{"compound": "zinc-blende BN", "system": "B-site vacancy neighboring H in an interstitial position (V_B–H_i), charge 0, spin 1, about C3v symmetry, nucleus: B with 4 N at 1.56 Å, 2.89 Å from the atom with the most spin, mean of 3 alike", "method": "HSE", "quadrupole coupling eQVzz/h of ¹¹B [MHz]": -0.01, "net spin on the atom (in its Voronoi cell) [electrons]": -0.002, "net p spin on the atom (in its PAW sphere) [electrons]": -0.002}
{"compound": "4H-SiC", "system": "Al-for-Si substitution neighboring a B-for-C substitution (Al_Si–B_C), 4H polytype, charge +1, spin 1/2, on the hexagonal site of Si and the quasi-cubic site of C, about Cs symmetry, nucleus: B with 3 Si at 1.93 to 1.96 Å and 1 Al at 2.38 Å, part of the defect and with the most spin", "method": "r2SCAN on HSE06 geometries", "remark": "this charge is never the stable one; probably depends on the cell's size; a mean over unlike nuclei or directions", "quadrupole coupling eQVzz/h of ¹¹B [MHz]": 4.62, "net spin on the atom (in its Voronoi cell) [electrons]": 0.134}